{"formula": "β-Si3N4(0001) with 6.0 NH2 and 6.0 NH per nm²", "case": "surface N atom (bonded to H and Si, and to Hf of the adsorbate; accepting an H bond from N, donating an H bond to N; 0.1 Å above the adsorbate-free surface's top heavy atom) beside the adsorbed product of the step N-H* + Hf(MeCp)2Me(OMe) → N-Hf(MeCp)2(OMe)* + CH4, coverage 0.67 per nm²", "xc": "r2SCAN ΔSCF on r2SCAN+rVV10 geometries", "remark": "its lab check passed, but had no case like this; the product may have lower forms", "core-level N 1s binding energy (from the vacuum level of the adsorbate-free surface, calibrated to one measured line) [eV]": 400.36, "core-level N 1s binding-energy shift (relative to the substrate's own line) [eV]": -0.06, "initial-state part of the N 1s shift (relative to the substrate's own line) [eV]": 0.01, "final-state (screening) part of the N 1s shift (relative to the substrate's own line) [eV]": -0.07}
{"formula": "amorphous InGaZnO4 with a low mass density of 5.53 g cm⁻³", "case": "O atom (bonded to 1 In, 1 Ga and 1 Zn; 3.72 Å from the defect) at an O vacancy holding one H (charge +1; as H on metal; the missing O was bonded to 2 In and 1 Zn; nearest metals In at 1.9 Å, In at 2.0 Å, In at 3.2 Å, Zn at 3.4 Å and In at 3.4 Å)", "xc": "r²SCAN", "remark": "not checked against measurements; a learned potential made the glass; includes a lasting rearrangement of the glass; without the cell's charged background, about 0.2 eV higher per unit of positive charge; with the core hole its sign may differ", "initial-state O 1s binding-energy shift (relative to its element's mean in the defect-free film) [eV]": -0.24, "initial-state O 1s binding-energy shift (relative to the same atom without the defect) [eV]": -0.06}
{"formula": "gaseous Te(NMe2)2", "case": "name: bis(dimethylamido)tellurium", "xc": "PBE0-D3(BJ)//ωB97X-D3(BJ)", "remark": "not checked against measurements", "vertical ionization energy [eV]": 7.80, "adiabatic ionization energy [eV]": 6.94, "adiabatic electron affinity [eV]": 0.53, "anion vertical detachment energy [eV]": 1.64}
{"formula": "amorphous SiO2 with 4.1 OH per nm²", "case": "MoCl5 adsorbed on a full inhibitor layer of butylphosphonic acid (bound by BuPO3H2 + OH* → PC4H10O3* + H2O; 3.4 per nm²), 1.45 nm² cell", "xc": "transition-state theory on HSE06-D3(BJ)//r2SCAN+rVV10", "remark": "not checked against measurements; one patch of a glass that a learned potential made; the slab has a lower form; with estimated vibrations", "Arrhenius activation energy of molecular desorption (400 °C) [eV]": 0.65, "log10 of the rate constant of molecular desorption in s⁻¹ (250 °C)": 10.3, "log10 of the rate constant of molecular desorption in s⁻¹ (400 °C)": 11.7, "log10 of the rate constant of molecular desorption in s⁻¹ (550 °C)": 12.6}
{"formula": "GeO2/Ge(001) (model 2)", "case": "model's 2 Ge atoms bonded to three Ge and one H in the Ge in a stack", "xc": "PBEsol on HSE06 geometries", "remark": "atoms' shifts narrowly missed their lab check; one small model of the interface", "mean initial-state Ge 2p binding-energy shift (relative to the mean line inside the Ge) [eV]": -0.15, "lowest initial-state Ge 2p binding-energy shift (relative to the mean line inside the Ge) [eV]": -0.31, "highest initial-state Ge 2p binding-energy shift (relative to the mean line inside the Ge) [eV]": 0.00}
{"formula": "bare (111)-oriented aluminum surface", "case": "Cl atom (in Cl3MoO; bonded to Mo, and to Al of the surface; one of 3 alike) of the adsorbed product of the step MoOCl4 → MoOCl3* + Cl*, 0.91 nm⁻² coverage", "xc": "PBEsol ΔSCF on r2SCAN+rVV10 geometries", "remark": "not checked against measurements; the product may have lower forms", "core-level Cl 2p3/2 binding-energy shift (relative to Cl bonded to Mo in gaseous MoOCl4, after adding the adsorbate-free surface's work function) [eV]": -2.74}
{"formula": "the reaction Ru(Me-amd)2(CO)2* → Ru(CH3NC(CH3)NCH2)(Me-amd)(CO)2* + H* on Al-terminated RuAl(100)", "case": "Me-amd: N,N'-dimethylacetamidinate", "xc": "harmonic transition-state theory on r2SCAN+rVV10//rev-vdW-DF2", "remark": "the same calculation in rev-vdW-DF2 missed its lab check on barriers", "log10 of the forward rate constant in s⁻¹ (200 °C)": -3.2, "log10 of the forward rate constant in s⁻¹ (300 °C)": -0.4, "log10 of the forward rate constant in s⁻¹ (400 °C)": 1.6, "log10 of the backward rate constant in s⁻¹ (300 °C, per site at unit coverages)": -14.6, "log10 of the reaction probability per collision from the gas (300 °C)": -3.2}
{"formula": "gas-phase dissociation TaCl4(StBu)⁻ → TaCl3(StBu)⁻ + Cl", "xc": "ωB97M-V//ωB97X-D3(BJ)", "remark": "not checked against measurements", "dissociation energy at 0 K [eV]": 4.42}
{"formula": "the gas-phase dissociation ZnMe(OPh) → Zn(OPh) + CH3", "xc": "B2GP-PLYP-D3(BJ)//ωB97X-D3(BJ)", "remark": "not checked against measurements", "bond dissociation energy at 0 K [eV]": 3.17}
{"formula": "bare Cu(100)", "case": "ordered monolayer of the thiol C4H10S (R-SH → RS* + ½ H2, R = butyl), 4.51 molecules per nm², 2 per cell", "xc": "BEEF-vdW on rev-vdW-DF2 geometries", "remark": "not checked against measurements", "work function of the uncoated surface [eV]": 4.73}
{"formula": "zinc-blende aluminum arsenide", "sg": "F-43m", "case": "O_i defect, growth conditions chosen to minimise the dopant's formation energy, O chemical potential -4.68 eV referenced to the element", "xc": "r2SCAN with HSE06 band edges", "remark": "a lower state may be missing; not checked against measurements", "formation energy with Fermi level at valence band top (charge 0) [eV]": 3.10, "formation energy with Fermi level at valence band top (charge -1) [eV]": 4.72, "formation energy with Fermi level at valence band top (charge -2) [eV]": 5.20, "formation energy with Fermi level in mid gap [eV]": 3.10}
{"formula": "H interstitial near where Al2O3 meets the (0001) face of GaN", "case": "2.0 Å from interface 2 into the amorphous Al2O3 layer, N-polar GaN(000-1) in contact with a-Al2O3, +1 charge state bonded to 1 O, -1 charge state bonded to 2 Al", "xc": "TASK", "remark": "one site in one model; one charge is only metastable; the same calculation in HSE06 missed its lab check", "transition level above valence band of GaN (+1/0) [eV]": 3.71}